First-principles data

vitreous Si4O5N2, reaction Si-N + HF → Si-F + H-N of one molecule with one Si-N bond, one site selected as typical, initial bond length 1.73 Å, attacked Si linked to 2 O and 2 N, leaving-group N to 3 Si at 131° and 131° to the bond being broken | rev-vdW-DF2 on r2SCAN+rVV10 geometries (remark: the same calculation in r2SCAN+rVV10 missed its lab check on reaction energies; a learned potential made the glass; the attacked bond doesn't fully break) | reaction energy (from the free gas and the empty glass, negative if favourable): -0.15 eV
reaction Ni(CH2CHCH2)(Cp)* → Ni(CH2CHCH2)* + (Cp)* on Si-terminated NiSi2(111) | optB88-vdW//rev-vdW-DF2 (remark: this method puts whole depositions too far uphill) | reaction energy (each species adsorbed separately): -1.20 eV
a-Si2N2O (NH2: 1.7 nm⁻², OH: 3.4 nm⁻², NH: 3.4 nm⁻²), reaction Ru(tmm)(CO)3 → RuC7H6O3* (in which the surface's Si-N bond parts; Ru(tmm)(CO)3 = tricarbonyl(trimethylenemethane)ruthenium), simulation cell cross-section 1.18 nm² | optB88-vdW//r2SCAN+rVV10 (remark: not checked against measurements; its edge-sharing tetrahedra may be unusually reactive; one patch of a glass that a learned potential made; the slab has a lower form) | reaction energy (from the separated reactants to the adsorbed products): -0.71 eV
dissociation step *CHCCHCHCHC → *CHCCH + *CHCHC on the (211) facet of Rh | rev-vdW-DF2 (remark: not checked against measurements) | reaction energy (each species adsorbed separately): 0.15 eV
reaction NH3* + O* → NH2* + OH* on Mo(110) precovered with 10.7 O per nm², cell cross-section 1.12 nm^2 | optB88-vdW//rev-vdW-DF2 (remark: not checked against measurements; the layer has a lower arrangement that the search missed) | reaction energy (each species adsorbed separately): 0.25 eV
decomposition of surface-bound CO to atomic C and O on the silicon-terminated (111) facet of CoSi2 | rev-vdW-DF2 (remark: not checked against measurements; the surface itself rearranges) | reaction energy (each species adsorbed separately): 1.48 eV
reaction Al(acac)I* → Al(acac)* + I* on Al-terminated θ-CuAl2(001), acac: acetylacetonate | RPBE//rev-vdW-DF2 (remark: this method puts whole depositions too far uphill; the surface itself rearranges) | reaction energy (each species adsorbed separately): 0.78 eV
OH-terminated amorphous HfO2 (6.7 OH nm⁻²), reaction O-H* + PCl3 → O-PCl2* + HCl, simulation cell cross-section 1.19 nm² | ωB97M-V//r2SCAN+rVV10 (remark: not checked against measurements; one patch of a glass that a learned potential made; other bonds change too) | reaction energy (from the separated reactants to the separated products): -0.34 eV